Simulation summary

compound  symmetry  system  theory  result
PbCdSeTe  R3m, No. 160  +2.4% biaxial strain in (10-10), no Poisson relaxation  GGA-PBE  mean in-plane stress (negative in compression) 2.213 GPa
VWSSe3  P3m1  -  rev-vdW-DF2  magnetization M 0.13 μ_B/atom
SbBN2  P3m1  -  LDA  V/N 12.9 Å3/atom
PtPdSi2  P21/m, No. 11  +2.4% uniaxial deformation along [001]  GGA-PBEsol  maximum first-shell Pt–neighbour separation r_max 2.954 Å; ⟨ε_⊥⟩ -0.860 %